Simulation summary

r²SCAN+rVV10 run on Cu2 cluster adsorbed on clean TiC(100), most stable 3D or vertical isomer finished: shortest Cu-Cu distance within the cluster = 2.21 Å, shortest distance to a surface C atom = 1.88 Å, net Bader charge on the cluster = -0.09 e, net Hirshfeld spin moment on the cluster = 0.0 μB, adhesion energy against the free cluster frozen in this shape (positive if bound) = 2.53 eV
r²SCAN+rVV10 run on Si(110) with adsorbed H covering the rest of the surface, loss peak (mostly the Si-H stretch of SiH bonded to three Si; the higher in wavenumber of 2 such) in the infrared difference spectrum (after less before, reacting groups only, field normal to the surface, 20 cm-1 line width) of the step SiH2CH3* → SiH* + CH4(g) (at two bonded surface atoms (Si-SiH2CH3 and Si-H)), 1.3 nm² surface cell (remark: the product may have lower forms) finished: harmonic wavenumber = 2171 cm-1
HISS run on chlorine-on-oxygen substitutional defect in InGaZnO4 (amorphous, 270 K/ps cooling), mean across sites (remark: a learned potential made the glass; not checked against measurements; the sites that gave a value needn't be typical) finished: reaction energy of filling the O vacancy (negative if favourable) (from ½Cl2, charge 0 when empty and +1 when filled, Fermi level at the conduction band minimum) = -1.71 eV, reaction energy of filling the O vacancy (negative if favourable) (from ½Cl2, charge +2 when empty and +1 when filled, Fermi level at the conduction band minimum) = -2.51 eV
PBEsol run on Ti-substituted Pca2₁ HfO2, 6.25% of cation sites, (001) film, -2% biaxial strain, Hf30Ti2O64 SQS cell, homogeneous polarization switching via the tetragonal phase (remark: the same calculation in r2SCAN+rVV10 missed its lab check; real films switch at far lower fields) finished: intrinsic coercive field from the path's steepest slope (forward) = 20.0 MV/cm, intrinsic coercive field from the path's steepest slope (backward) = 20.2 MV/cm